First-principles data

Calculations on tetragonal ordered Mg₀.₇₅Cd₀.₂₅Se in I-42m, #121 with r2SCAN+rVV10 yield a density of 3.92 g/cc, a formation energy with respect to competing phases of 15 meV/atom and a cohesive energy Ec of 3.46 eV/atom. Calculations on the (331) surface of Li2PtSn in F-43m with r²SCAN yield an E_surf of 0.9 J/m².